Computed values

When Si, doped with 10^20.63 cm⁻³ B, grown at 900 °C is calculated with our DFT code (r2SCAN) (remark: in holes, at the solubility limit), the base-10 logarithm of the doping limit per cm³ is 19.62.
We ran VASP (PBEsol with hybrid band edges) on sodium-doped SnS with a dopant concentration of 10^18.35 cm⁻³, annealed at 250 °C after growth at 250 °C, an anion share of 1 and a hydrogen partial pressure of 10^−2 bar (remark: hydrogen from H2 or its compound with the anion, whichever gives it the lower chemical potential; in holes, at the solubility limit) and found that its base-10 logarithm of the doping limit per cm³ is 19.51.
We ran HSE (33% exact exchange) defect and phase energies in mass action on Be-doped GaAs (10^20.5 cm⁻³) grown at 900 °C with an anion share of 0.7 (remark: in holes, at the solubility limit) and found that its base-10 logarithm of the doping limit per cm³ is 19.91.
We ran VASP (PBEsol with hybrid band edges) on ZnTe, doped with 10^16.75 cm⁻³ As, grown at 750 °C with anion share 0.35 (remark: in holes, at the solubility limit) and found that its base-10 logarithm of the doping limit per cm³ is 18.87.
When a 4H-SiC crystal grown in hydrogen (10^−1 bar, 1550 °C, anion share 1) with In incorporated at 10^16.7 cm⁻³ is calculated with VASP (PBEsol) (remark: hydrogen from H2 or its compound with the anion, whichever gives it the lower chemical potential; in holes, at the solubility limit), the base-10 logarithm of the doping limit per cm³ is 13.15.
We ran HSE06 defect energies in mass action on Cd-doped GaSe (10^17.68 cm⁻³) grown at 900 °C with an anion share of 0.77 (remark: in holes, at the solubility limit) and found that its base-10 logarithm of the doping limit per cm³ is 16.16.
When GaSe–InSe mixed crystal with 50% InSe and Zn impurities at a density of 10^17.55 cm⁻³ (growth conditions: 650 °C, anion share 1) is calculated with VASP (PBEsol) (remark: in holes, at the solubility limit), the base-10 logarithm of the doping limit per cm³ is 17.23.
We ran VASP (PBEsol) on Li-doped SnO (10^17 cm⁻³) grown at 400 °C with an anion share of 1 (remark: in holes, at the solubility limit) and found that its base-10 logarithm of the doping limit per cm³ is 19.39.